DFT results

Lu4ZrO4Se4 (C2/m) was studied in DFT (PBE), where its calculated band gap equals 0.62 eV.
Within HSE06 hybrid DFT, CrMn2S3 (C2/m) is found to have a calculated band gap of 0.00 eV.
Ru4HgPb (P-6m2) was studied in SCAN, where its calculated band gap equals 0.00 eV.
Hf3ZrO8 (P1) was studied in HSE06@PBE, where its calculated band gap equals 5.80 eV.
As3N5 (Imm2) (-2.4% (100) biaxial strain) was studied in PBE0@PBE, where its calculated band gap equals 3.24 eV.
AgCuAs2S2 (Pmn21) (-3% biaxial strain parallel to (010), zero out-of-plane strain) was studied in PBE+D3(BJ), where its calculated band gap equals 0.00 eV.
Within HSE06 hybrid DFT, a 2D form of InGaSe2 is found to have a calculated band gap of 2.59 eV.
Within HSE06 hybrid DFT, In4V2O7 (P-3m1) is found to have a calculated band gap of 1.26 eV.
bismuth selenoiodide (BiSeI) (Pnma) was studied in HSE06@PBE, where its calculated band gap equals 2.13 eV. Measurements on it find a band gap of 1.32 eV (SbSI type).
Within optB88-vdW, L12 FePd3 (Pm-3m) is found to have a calculated band gap of 0.00 eV. In experiments on it, the band gap is 0 eV (a metal, no gap).
NaTiSSe (Pmm2) (+3% (001) biaxial strain) was studied in r2SCAN meta-GGA (remark: doubtful: so small a gap may close between the k-points), where its calculated band gap equals 0.07 eV.
A sheet of Mo2SeS3 (+0.8% biaxial strain in its plane) was studied in GFN1-xTB (tight binding), where its calculated band gap equals 1.14 eV.
Within DFT (PBE), Hg2GaAlO4 (P-3m1) is found to have a calculated band gap of 0.00 eV.
Cd2SSe (Cm) (-1% biaxial strain in the (100) plane) was studied in PBE0, where its calculated band gap equals 2.36 eV.
Within r2SCAN meta-GGA, YIn2GaN4 (Pmm2) is found to have a calculated band gap of 0.00 eV.
MgZnO2 (P-4m2) was studied in r²SCAN+rVV10, where its calculated band gap equals 2.48 eV. As measured, Mg0.5Zn0.5O (alloy) has a band gap of 4.5 eV (film, metastable solid solution).